Computed values

- BZO (I4/mcm): r²SCAN net magnetic moment μ 0.00 μ_B/atom
- Co₇FeGe₈Li₈ (P-4m2): r²SCAN (remark: the magnetic order is undecided) net magnetic moment μ 0.10 μ_B/atom
- BiNbSbSe6 (P3m1): r2SCAN+rVV10 (remark: the magnetic order is undecided) net magnetic moment μ 0.00 μ_B/atom
- CaO₅Ru₂ (Cmcm): r²SCAN net magnetic moment μ 0.00 μ_B/atom